According to DFT (PBEsol), hexagonal CoNb3S6 (P6322) ((0001) in-plane biaxial strain of -1.5%) has an ε_zz (z normal to the (0001) plane) of 0.868 %.
According to PET-OMat-S+D3(BJ) (machine-learned potential), orthorhombic silicon diphosphide (Pbam) (applied [010]–[001] shear of +4.5%) has a strain energy of 2.111 meV atom⁻¹ and a shear stress of 0.685 GPa.
At the PET-OMAD-S (machine-learned potential) level, NiAs-type IrSn (P63/mmc) shows a formation enthalpy of -0.22 eV atom⁻¹.
According to DFT (r2SCAN), a 2D form of VSSe has a total magnetic moment per atom of 0.33 μ_B/atom.
At the rev-vdW-DF2 level, tetragonal LaPtAl3 (I4mm) shows a formation enthalpy of -0.87 eV atom⁻¹.
At the PET-OMat-S (machine-learned potential) level, rhombohedral Mn3CoSi4 (R3) shows a shear modulus (VRH average) of 125.2 GPa, a VRH Young's modulus of 300.3 GPa, an elastic stiffness constant C11 of 329.5 GPa, an elastic stiffness constant C12 of 86.86 GPa, an elastic stiffness constant C13 of 78.89 GPa and an elastic stiffness constant C33 of 350.6 GPa.
At the DFT (PBEsol) level, orthorhombic SrCaSi (Pnma) ((001) plane strained biaxially by +2%, remaining dimensions unchanged) shows an electron effective mass m* of 0.24 m0.
At the PBE+D3(BJ) level, Cs2SnPbCl3Br3 (Pm) (at 4.5 GPa) shows a hole effective mass m_h* harmonically averaged over directions of 0.262 m0.